When the [0001] step on the (10-10) surface of hexagonal cobalt (Co) in No. 194 (one-layer step derived from non-reconstructed vicinal (4-1-30), 8.6 Å terraces capped by a narrowly spaced plane pair, second most energetically favorable edge termination at the PBEsol level, its lowest-coordination site being Co with 5 nearest neighbors, mean value for Co atoms having 8 neighbors inside a 2.92 Å radius) is calculated with DFT-PBEsol, the outward displacement from the bulk site (normal to the vicinal surface) is -0.10 Å, the mean change in its bond lengths from the bulk is -1.4 %, the centre of its occupied d states (relative to the Fermi level) is -2.08 eV and the atomic magnetic moment is 1.78 μB.
We ran DFT-PBEsol on the A step (close-packed, with a square microfacet) on the (111) surface of Ni in Fm-3m (unreconstructed, one layer high, from the vicinal (335) surface with terraces 7.8 Å wide, for the Ni atom with 7 neighbours within 2.94 Å) and found that its outward displacement from the bulk site (normal to the vicinal surface) is -0.11 Å, its mean change in its bond lengths from the bulk is -1.9 %, its centre of its occupied d states (relative to the Fermi level) is -1.67 eV and its atomic magnetic moment is 0.73 μB.